formula & symmetry & theory & bulk modulus [GPa] \\
\hline
Dy₂CuGe₂O₈ & Cm & r2SCAN meta-GGA & 107 \\
GaSiSe & R3̄m & r²SCAN+rVV10 & 41 \\
Ba₂InO₄ & I4/mmm & r²SCAN+rVV10 & 102 \\
layered perovskite strontium pyroniobate & Cmc2₁ & r2SCAN meta-GGA & 110 \\
wolframite-type scandium tantalate & - & r²SCAN+rVV10 & 192 \\
Sc₆Rh₇Al₁₆ & Fm3̄m & r2SCAN meta-GGA & 139 \\
MgNbPt₂ & P4/mmm & r2SCAN meta-GGA & 177 \\
BaLa₂(Te₃O₈)(TeO₃)₂ & C2/c & r2SCAN meta-GGA & 49 \\